Simulation summary

Task: estimate the PBEsol result for Y-site Lu (Lu$_{\mathrm{Y}}$) (next to 1 C, 2 P and 3 S) in Y$_8$CP$_3$S$_4$ in R$\bar{3}$m, no. 166 (1 of 16 replaced).
Answer: density of states N(E) averaged over approximately E$_F$ ± 0.4 eV 0.263 states/eV per atom